Simulation summary

| Crystal | Space group | Case | Method | Remark | Result |
|---|---|---|---|---|---|
| In$_{3}$Ga$_{4}$P$_{6}$As | Cm | neutral As-on-Ga antisite (site 4 of 4), 28-atom supercell, referenced to the pure elements | r²SCAN+D3(BJ) | doubtful: it includes the strain energy of another functional's geometry | formation energy 2.6 eV |
| P2S7 | P-1 | Sb substituting for S (site 3 of 7), 1 in 28 | GW (G0W0@r²SCAN) | - | theoretical widest gap near the Fermi level 2.052 eV; theoretical gap between filled and empty levels 2.052 eV |
| Rh$_{3}$NiGa$_{2}$ | P$\bar{3}$m1 | (11$\bar{2}$0)-oriented surface, t$_{film}$ = 6.3 Å | r2SCAN | - | work function 4.7 eV |
| CrRh$_{8}$ | I4/mmm | (100)-oriented surface, t$_{film}$ = 8.0 Å | vdW-DF-C09 | - | work function 4.4 eV |
| Ga$_{5}$AlN$_{3}$As$_{3}$ | P31m | Ge-for-As substitution (next to 1 Al and 3 Ga), substitution level 1/9 | r2SCAN | - | density of states within about 0.4 eV of the Fermi level 0.120 states/eV per atom |
| InAlPAs | R3m | - | PBEsol | - | theoretical widest gap near the Fermi level 0.734 eV; theoretical gap between filled and empty levels 0.734 eV |
| TaMnCo$_{2}$ | Fm$\bar{3}$m | (110)-oriented surface, t$_{film}$ = 8.3 Å | r2SCAN | - | work function 4.7 eV |
| Sc$_{2}$W$_{2}$C$_{3}$ | C2/m | (001)-oriented surface, t$_{film}$ = 5.2 Å | HSE06 | - | work function 4.8 eV |